Calculated properties

B2GP-PLYP-D3(BJ)//ωB97X-D3(BJ) run on the gas-phase dissociative ionization e⁻ + CF2ClBr → CFClBr⁺ + F + 2 e⁻ (remark: this method's mean absolute error is over its lab check's limit) finished: reaction threshold energy from thermochemistry at 0 K = 12.82 eV
ωB97M-V//ωB97X-D3(BJ) run on gas-phase dissociative ionization e⁻ + MoCl3(PMe3) → MoCl3 + PMe3⁺ + 2 e⁻ (remark: not checked against measurements; a ground state's spin is unsure) finished: reaction threshold energy from thermochemistry at 0 K = 9.24 eV
PBE0-D3(BJ)//ωB97X-D3(BJ) run on gas-phase dissociative electron attachment e⁻ + GeMe(OMe)2 → Ge(OMe)2 + CH3⁻ (remark: not checked against measurements) finished: reaction threshold energy from thermochemistry at 0 K = 1.12 eV
B2GP-PLYP-D3(BJ)//ωB97X-D3(BJ) run on gas-phase dissociative attachment (e + ReO(OH) → OH + ReO⁻) (remark: not checked against measurements) finished: reaction threshold energy from thermochemistry at 0 K = 3.60 eV
r2SCAN-D4//ωB97X-D3(BJ) run on the gas-phase dissociative ionization e⁻ + W(CO)5(OH2) → W(CO)5⁺ + H2O + 2 e⁻ (remark: not checked against measurements) finished: reaction threshold energy from thermochemistry at 0 K = 9.48 eV
B2GP-PLYP-D3(BJ)//ωB97X-D3(BJ) run on gas-phase dissociative ionization e⁻ + BH(OiPr) → BH⁺ + OiPr + 2 e⁻ (remark: not checked against measurements) finished: reaction threshold energy from thermochemistry at 0 K = 14.81 eV
PBE0-D3(BJ)//ωB97X-D3(BJ) run on gas-phase dissociative ionization e⁻ + InMePh → InPh + CH3⁺ + 2 e⁻ (remark: not checked against measurements) finished: reaction threshold energy from thermochemistry at 0 K = 11.06 eV
CCSD(T)//ωB97X-D3(BJ) run on gas-phase dissociative ionization e⁻ + PtHMe3 → PtHMe2 + CH3⁺ + 2 e⁻ (remark: not checked against measurements) finished: reaction threshold energy from thermochemistry at 0 K = 11.69 eV
r2SCAN-D4//ωB97X-D3(BJ) run on AsH(NH2) + H⁺ + 2e⁻ channel in the electron ionization of gas-phase AsH2(NH2) (remark: not checked against measurements) finished: reaction threshold energy from thermochemistry at 0 K = 16.39 eV
ωB97M-V//ωB97X-D3(BJ) run on the gas-phase dissociative electron attachment e⁻ + SiFI3 → SiI3⁻ + F (remark: not checked against measurements) finished: reaction threshold energy from thermochemistry at 0 K = 2.83 eV
r2SCAN-D4//ωB97X-D3(BJ) run on gas-phase dissociative ionization e⁻ + NEt → CH3CHN⁺ (rearranged) + H + 2 e⁻, parent molecule: ethylnitrene (remark: not checked against measurements) finished: reaction threshold energy from thermochemistry at 0 K = 7.93 eV
B2GP-PLYP-D3(BJ)//ωB97X-D3(BJ) run on the gas-phase dissociative ionization e⁻ + ZrCl4(thf) → ZrCl3(thf)⁺ + Cl + 2 e⁻, thf: tetrahydrofuran (remark: not checked against measurements) finished: reaction threshold energy from thermochemistry at 0 K = 10.47 eV
CCSD(T)//ωB97X-D3(BJ) run on NBr⁺ formation from gas-phase NClBr (e⁻ + NClBr → NBr⁺ + Cl + 2e⁻) (remark: not checked against measurements) finished: reaction threshold energy from thermochemistry at 0 K = 12.34 eV
r2SCAN-D4//ωB97X-D3(BJ) run on Sn(NH2)⁺ formation from gas-phase SnF(NH2) (e⁻ + SnF(NH2) → Sn(NH2)⁺ + F + 2e⁻) (remark: not checked against measurements) finished: reaction threshold energy from thermochemistry at 0 K = 11.95 eV
CCSD(T)//ωB97X-D3(BJ) run on gas-phase dissociative ionization e⁻ + ZrCl(OEt) → ZrCl⁺ + OEt + 2 e⁻ (remark: not checked against measurements; a ground state's spin is unsure; a structure keeps a stray imaginary mode) finished: reaction threshold energy from thermochemistry at 0 K = 11.93 eV
ωB97M-V//ωB97X-D3(BJ) run on the gas-phase dissociative electron attachment e⁻ + RuCp(CO) → RuCp⁻ + CO (remark: not checked against measurements; a ground state's spin is unsure) finished: reaction threshold energy from thermochemistry at 0 K = 1.67 eV
ωB97M-V//ωB97X-D3(BJ) run on gas-phase dissociative ionization e⁻ + SH(NMe2) → SH⁺ + NMe2 + 2 e⁻ (remark: not checked against measurements) finished: reaction threshold energy from thermochemistry at 0 K = 12.92 eV
B2GP-PLYP-D3(BJ)//ωB97X-D3(BJ) run on gas-phase dissociative ionization e⁻ + As(vinyl)3 → As(vinyl)2 + C2H3⁺ + 2 e⁻ (remark: not checked against measurements) finished: reaction threshold energy from thermochemistry at 0 K = 11.48 eV
r2SCAN-D4//ωB97X-D3(BJ) run on gas-phase dissociative ionization e⁻ + ZrEt → Zr + C2H5⁺ + 2 e⁻ (remark: not checked against measurements; a ground state's spin is unsure; an atom's spin-orbit lowering may be too small) finished: reaction threshold energy from thermochemistry at 0 K = 10.67 eV
B2GP-PLYP-D3(BJ)//ωB97X-D3(BJ) run on electron-attachment-induced cleavage of vapor-phase SiFBr2I into neutral SiBr2I and the atomic fluorine anion (remark: not checked against measurements) finished: reaction threshold energy from thermochemistry at 0 K = 2.87 eV
CCSD(T)//ωB97X-D3(BJ) run on gas-phase dissociative ionization e⁻ + GeMe(SiH3) → GeMe⁺ + SiH3 + 2 e⁻ (remark: not checked against measurements) finished: reaction threshold energy from thermochemistry at 0 K = 9.40 eV
r2SCAN-D4//ωB97X-D3(BJ) run on reaction CF3CO(g) + e⁻ → CF3(g) + CO⁺(g) + 2e⁻, parent molecule: trifluoroacetyl radical (remark: not checked against measurements) finished: reaction threshold energy from thermochemistry at 0 K = 14.27 eV
ωB97M-V//ωB97X-D3(BJ) run on gas-phase ion-pair dissociation e⁻ + SiHF2I → SiHFI⁺ + F⁻ + e⁻ (remark: not checked against measurements) finished: reaction threshold energy from thermochemistry at 0 K = 11.00 eV
PBE0-D3(BJ)//ωB97X-D3(BJ) run on gas-phase dissociative electron attachment e⁻ + Mg(vinyl)Cl → Mg(vinyl) + Cl⁻ (remark: not checked against measurements) finished: reaction threshold energy from thermochemistry at 0 K = 1.22 eV